Computed values

[HSE06 + SOC] orthorhombic ordered Ba0.5Sr1.5Si (Pmc21), mobile holes (h⁺): Seebeck coefficient α for a doping density of 1e+18/cm³ at 900 K = -109 μV/K, Seebeck coefficient α for a doping density of 1e+19/cm³ at 900 K = 341 μV/K, Seebeck coefficient α for a doping density of 1e+20/cm³ at 900 K = 248 μV/K, Seebeck coefficient α for a doping density of 1e+21/cm³ at 900 K = 114 μV/K